According to r²SCAN+rVV10, C11H10ClNO3 in P2_1, No. 4 has a principal EFG component V_zz at the N site of -7.45 ×10²¹ V/m², an EFG asymmetry parameter η at the N site of 0.38, a N quadrupolar coupling magnitude of 3.68 MHz, a N NQR frequency ν_NQR (highest line) of 3.12 MHz, a principal EFG component V_zz at the Cl site of 34.5 ×10²¹ V/m² and an EFG asymmetry parameter η at the Cl site of 0.13.
According to r²SCAN, NaNb2O4(AsO4) in P21/c has a principal EFG component V_zz at the Na site of -0.72 ×10²¹ V/m², an EFG asymmetry parameter η at the Na site of 0.85, a Na quadrupolar coupling magnitude of 1.80 MHz, a Na NQR frequency ν_NQR (highest line) of 1.00 MHz, a principal EFG component V_zz at the As site of 3.89 ×10²¹ V/m² and an EFG asymmetry parameter η at the As site of 0.11.
According to r²SCAN+U, CaNi3(P2O7)2 in P2_1/c, No. 14 has a principal EFG component V_zz at the Ca site of -2.35 ×10²¹ V/m², an EFG asymmetry parameter η at the Ca site of 0.66, a Ca quadrupolar coupling magnitude of 2.32 MHz and a Ca NQR frequency ν_NQR (highest line) of 0.474 MHz.
At the r²SCAN level, TiVCo2 in P4/mmm, No. 123 shows a principal EFG component V_zz at the Ti site of 0.94 ×10²¹ V/m², an EFG asymmetry parameter η at the Ti site of 0.00, a Ti quadrupolar coupling magnitude of 5.64 MHz, a Ti NQR frequency ν_NQR (highest line) of 1.21 MHz, a principal EFG component V_zz at the V site of -0.26 ×10²¹ V/m² and an EFG asymmetry parameter η at the V site of 0.00.
According to r²SCAN, Zr2MoSi2 in P4/mbm, No. 127 has a principal EFG component V_zz at the Zr site of 3.85 ×10²¹ V/m², an EFG asymmetry parameter η at the Zr site of 0.94, a Zr quadrupolar coupling magnitude of 16.4 MHz, a Zr NQR frequency ν_NQR (highest line) of 4.37 MHz, a principal EFG component V_zz at the Mo site of 4.48 ×10²¹ V/m² and an EFG asymmetry parameter η at the Mo site of 0.00.
At the r²SCAN level, YGa2Al in Cmcm, No. 63 shows a principal EFG component V_zz at the Y site of -3.05 ×10²¹ V/m², an EFG asymmetry parameter η at the Y site of 0.85, a principal EFG component V_zz at the Ga site of 4.72 ×10²¹ V/m², an EFG asymmetry parameter η at the Ga site of 0.33, a Ga quadrupolar coupling magnitude of 19.5 MHz and a Ga NQR frequency ν_NQR (highest line) of 9.92 MHz.
At the r²SCAN level, Sc2Ni2Ge in Immm shows a principal EFG component V_zz at the Sc site of 2.01 ×10²¹ V/m², an EFG asymmetry parameter η at the Sc site of 0.69, a Sc quadrupolar coupling magnitude of 10.7 MHz, a Sc NQR frequency ν_NQR (highest line) of 2.18 MHz, a principal EFG component V_zz at the Ni site of 5.38 ×10²¹ V/m² and an EFG asymmetry parameter η at the Ni site of 0.19.
According to r²SCAN, Li2PbMg3O6 in C2/m, No. 12 has a principal EFG component V_zz at the Li site of -0.055 ×10²¹ V/m², an EFG asymmetry parameter η at the Li site of 0.10, a Li quadrupolar coupling magnitude of 0.054 MHz, a Li NQR frequency ν_NQR (highest line) of 0.027 MHz, a principal EFG component V_zz at the Pb site of -8.28 ×10²¹ V/m² and an EFG asymmetry parameter η at the Pb site of 0.60.